First-principles data

Ag₆Au₂Mn [P1̄, #2], uniaxially strained by -1% along [100]
functional: GGA-PBEsol
volume: 16.4 Å³/atom

Ni₂RhW [P4/mmm, #123], same cell size and shape as TaRhNi₂
functional: r²SCAN
density of states within about 0.2 eV of the Fermi level: 0.866 states/eV per atom
mean Fermi velocity: 2.730 10⁵ m/s
spin polarisation near the Fermi level: 33.23 %
shear modulus (Hill average): 89.52 GPa
Young's modulus (Hill average): 239.4 GPa
elastic constant C11: 366.2 GPa

SnPtS2Te2 [P2/m], -1.2% biaxial strain in the (001) plane
functional: rev-vdW-DF2
volume: 24.6 Å³/atom

Pt₂Sn₃Se₁₀ [P3̄m1, #164], (0001) in-plane biaxial strain of +1%
functional: rev-vdW-DF2
density of states within about 0.4 eV of the Fermi level: 0.204 states/eV per atom
energy relative to the unstrained cell: 1.820 meV/atom
mean in-plane stress, positive in tension: 1.228 GPa

Zn₂WTi₅ [I4/mmm, #139]
functional: MS-B86bl
calculated band gap: 0.00 eV

CdGePAs [Pc, #7]
functional: GGA-PBEsol
remark: doubtful: the gap is so narrow that the bands may be inverted
mean electron effective mass: 0.03 m_e

Re₃WP₆Sb₂ [Cm, #8]
functional: r²SCAN
mean distance from the Re site to its 7 nearest neighbours: 2.574 Å

Al₂Mg₃P₄ [C2/c, #15], pressure: 1.5 GPa
functional: DD-PBE0
calculated smallest direct gap: 2.057 eV
median energy of the optical transitions: 5.143 eV

SnSSe [P6₃mc, #186], (0001) in-plane biaxial strain of +2%
functional: r²SCAN+D3(BJ)
remark: doubtful: two programs disagree under rev-vdW-DF2
strain normal to the (0001) plane: -1.467 %

GdYIn2Al4 [P4/mmm]
functional: r²SCAN+SOC
density of states within about 0.2 eV of the Fermi level: 0.363 states/eV per atom
largest spin moment on one atom: 6.819 μB
largest orbital moment on one atom, in size: 0.016 μB

Zn4SnGeO8 [C2/m]
functional: GGA-PBEsol
volume: 11.1 Å³/atom

AlPO4 [P6422]
functional: TPSS
remark: doubtful: it includes the strain energy of another functional's geometry
formation energy: -2.68 eV/atom
measured: AlPO4 (berlinite, P3121): formation enthalpy -1733.4 kJ/mol (298.15 K)

Sc₄BP₂ [I4/mmm, #139]
functional: PET-OMAD-S (machine-learned potential)
shear modulus (Hill average): 53.51 GPa
Young's modulus (Hill average): 133.6 GPa
elastic constant C11: 192.8 GPa
elastic constant C12: 11.61 GPa
elastic constant C13: 40.64 GPa
elastic constant C33: 234.5 GPa

scheelite LuNbO4 [I41/a]
functional: r²SCAN
remark: doubtful: two programs disagree under PBEsol
formation energy: -3.48 eV/atom

Cu2SiS2Se [Imm2]
functional: r²SCAN
volume: 18.5 Å³/atom

C₂₀H₁₄N₂S₆ [P2₁/c, #14], pressure: 4.5 GPa
functional: r²SCAN+D3(BJ)
remark: without LO-TO splitting
highest zone-center phonon frequency: 3226 cm-1

FeMoSrP₂ [I4̄m2, #119]
functional: MS-PBEl
density of states within about 0.2 eV of the Fermi level: 0.378 states/eV per atom
spin polarisation near the Fermi level: -17.56 %
largest spin moment on one atom: 2.275 μB

Pb₂BaTe₃ [P3̄m1, #164]
functional: HSE
elastic constant C33: 58.46 GPa
elastic constant C44: 33.77 GPa
Poisson's ratio (Hill average): 0.257
longitudinal speed of sound in a polycrystal: 3.105 km/s
transverse speed of sound in a polycrystal: 1.774 km/s
elastic Debye temperature: 175.4 K

ZnHgCd₂S₄ [R3m, #160]
functional: GGA-PBEsol
mean electron effective mass: 0.08 m_e

Pt2Cu2Mn [R-3m]
functional: GGA-PBEsol
remark: not the ground state
elastic constant C13: 127.8 GPa
elastic constant C33: 316.7 GPa
elastic constant C44: 56.84 GPa
largest spin moment on one atom: 3.211 μB
Poisson's ratio (Hill average): 0.322
longitudinal speed of sound in a polycrystal: 4.498 km/s

FeCo3 [P4/mmm]
functional: HISS
remark: not the ground state
net magnetic moment: 1.23 μB/atom

ZnHg₃Se₃Te [Pmm2, #25]
functional: mTASK
remark: doubtful: the gap is so narrow that the bands may be inverted
mean electron effective mass: 0.03 m_e

PdCs₂S₂ [Immm, #71]
functional: r²SCAN
hole mass (harmonic mean over directions): 1.253 m_e

Sn₂AgNi₃Sb [Cm, #8]
functional: r²SCAN
lattice constant a: 12.11 Å
lattice constant b: 4.130 Å
lattice constant c: 5.041 Å
density: 8.833 g/cm³
mean distance to the nearest neighbour: 2.539 Å
β of the conventional cell: 106.4 °

Ga₂AlIn₃P₃Sb₃ [P31c, #159]
functional: HSE
volume: 27.2 Å³/atom

CaMnAsH [P4/nmm], at 5 GPa
functional: PBEsol+SOC
net magnetic moment: 0.40 μB/atom

CaZnBiSb [I4/mmm]
functional: PET-OMat-S (machine-learned potential)
elastic constant C44: 17.29 GPa
Poisson's ratio (Hill average): 0.322
longitudinal speed of sound in a polycrystal: 3.079 km/s
transverse speed of sound in a polycrystal: 1.579 km/s
elastic Debye temperature: 175.6 K

C₁₆H₂₂S₈ [P1̄, #2]
functional: r²SCAN+D3(BJ)
lowest optical phonon at the zone centre (negative if imaginary): 36.17 cm⁻¹

Ta₂Sn₂O₇ [C2/m, #12]
functional: DFT-LDA
hole mass (harmonic mean over directions): 0.716 m_e

Cd₂Cu₂Ba₂Te₅ [C2/m, #12]
functional: r²SCAN+D3(BJ)-ATM
remark: doubtful
mean electron effective mass: 0.44 m_e

BiCu₃ [I4/mmm, #139], same cell size and shape as Ni₃Bi
functional: WC
density of states within about 0.2 eV of the Fermi level: 0.323 states/eV per atom
mean Fermi velocity: 9.017 10⁵ m/s

Mg2GdLi [I4/mmm]
functional: r²SCAN
net magnetic moment: 0.00 μB/atom